Calculated properties

According to PBE+D3, of the electrons alone, at long wavelengths, BeBrCl [C2/m, no. 12] has an optical refractive index of 1.690 and an optical birefringence of 0.137.

According to PBE, of the electrons alone, Cu3TaTe4 [P-43m] has an optical refractive index of 3.002 and an optical birefringence of 0.000.

At the r²SCAN, of the electrons alone, at long wavelengths level, BaCu2GeS4 [I-42m, no. 121] shows an optical refractive index of 2.634 and an optical birefringence of 0.245.

According to r²SCAN, of the electrons alone, LiBeAs [P4/nmm] has an optical refractive index of 2.843 and an optical birefringence of 0.319.

According to r²SCAN, of the electrons alone, half-Heusler ScPdSb has an optical refractive index of 4.023 and an optical birefringence of 0.000.

According to r²SCAN, of the electrons alone, at long wavelengths, NaHfF5 [Pnma, no. 62] has an optical refractive index of 1.436 and an optical birefringence of 0.042.

According to r²SCAN, of the electrons alone, at long wavelengths, KNa2BN2 [I4/mmm, no. 139] has an optical refractive index of 1.735 and an optical birefringence of 0.137.

According to r²SCAN, of the electrons alone, at long wavelengths, InZrCl4F [C2/m] has an optical refractive index of 1.961 and an optical birefringence of 0.249.

When Y2O2S (P-3m1) is measured, the refractive index is 2.16. According to r²SCAN, of the electrons alone, at long wavelengths, yttrium oxide sulfide (Y2O2S) [P63/mmc, no. 194] has an optical refractive index of 2.176 and an optical birefringence of 0.005.

At the r²SCAN, of the electrons alone, at long wavelengths level, Ba2PtTiO6 [Fm-3m, no. 225] shows an optical refractive index of 2.644 and an optical birefringence of 0.000.

At the r²SCAN, of the electrons alone, at long wavelengths level, Pb(SCN)Cl [Pnma, no. 62] shows an optical refractive index of 2.215 and an optical birefringence of 0.378.

According to r²SCAN, of the electrons alone, at long wavelengths, In2Sn17 [P1, no. 1] has an optical refractive index of 4.533 and an optical birefringence of 0.570.

At the r²SCAN, of the electrons alone, at long wavelengths level, BaSc2Si3O10 [P21/m, no. 11] shows an optical refractive index of 1.801 and an optical birefringence of 0.046.

According to r²SCAN, of the electrons alone, at long wavelengths, Na6As2S7 [R3, no. 146] has an optical refractive index of 2.016 and an optical birefringence of 0.116.

According to r²SCAN, of the electrons alone, at long wavelengths, Ba3Ti3O6(BO3)2 [P31m, no. 157] has an optical refractive index of 2.081 and an optical birefringence of 0.062.

At the r²SCAN, of the electrons alone, at long wavelengths level, KAcO2 [P63/mmc, no. 194] shows an optical refractive index of 1.834 and an optical birefringence of 0.175.

According to r²SCAN, of the electrons alone, at long wavelengths, barium zincate (BaZnO2) [I-42d, no. 122] has an optical refractive index of 2.041 and an optical birefringence of 0.117.

According to PBEsol, of the electrons alone, at long wavelengths, Li3Al3(BO3)4 [I-43d] has an optical refractive index of 1.520 and an optical birefringence of 0.000.

At the r²SCAN, of the electrons alone, at long wavelengths level, WAsSe [R-3m, no. 166] shows an optical refractive index of 3.864 and an optical birefringence of 1.512.

According to r²SCAN, of the electrons alone, at long wavelengths, YP2O6F [I-42d, no. 122] has an optical refractive index of 1.524 and an optical birefringence of 0.017.

At the r²SCAN, of the electrons alone, at long wavelengths level, Hg2Ta2O7 [C2/c, no. 15] shows an optical refractive index of 2.439 and an optical birefringence of 0.138.

At the r²SCAN, of the electrons alone, at long wavelengths level, La2Sn2O7 [Fd-3m] shows an optical refractive index of 2.047 and an optical birefringence of 0.000.

According to r²SCAN, of the electrons alone, at long wavelengths, AlTh2SiN5 [Ima2, no. 46] has an optical refractive index of 2.690 and an optical birefringence of 0.014.

At the r²SCAN, of the electrons alone, at long wavelengths level, Zn2ScSbO6 [R3] shows an optical refractive index of 2.056 and an optical birefringence of 0.033.